According to r²SCAN, Ni impurity in pentatitanium trisilicide [P6<sub>3</sub>/mcm] (rich conditions defined by equilibrium with the elemental solids or by vacancy formation energies falling to zero, other intermetallic or compound phases disregarded) (remark: this method missed its lab check; a lower electronic state may exist; this route is in doubt) has a Ti-rich equilibrium activation enthalpy of diffusion via V_Ti, with its most stable site as the zero of energy of 6.74 eV and an equilibrium activation energy Q for diffusion via Ti vacancies in the Si-rich limit, measured from its lowest-energy site of 3.99 eV.